DFT results

Formula; Case; Method; Remark; Reaction energy for separately adsorbed reactants and products [eV]
the reaction Si2H6* → 2 SiH3* on Mo(110) precovered with 4.5 N(CH3)2 per nm²; 1.12 nm² cell; r2SCAN+rVV10//rev-vdW-DF2; "not checked against measurements; it may split as it lands; the layer rearranges into a higher form than its reference, and a lower one may exist"; -3.29